r²SCAN+rVV10 gives the MoSSe/MoSSe bilayer (AbA BcB, bottom layer S-Mo-Se, top layer Se-Mo-S, both read upward) (at 1 GPa vertical pressure, sites listed from the bottom up, capitals for anions) (remark: not checked against measurements) a Δne transferred from the lower to the upper layer of 1.47 ×10¹² cm⁻².